Calculated properties

Formula; Space group; Theory; Remark; Enthalpy of formation [eV per atom]
TiZrHfS₆; P3m1; r2SCAN+rVV10; doubtful: it includes the strain energy of another functional's geometry; -1.75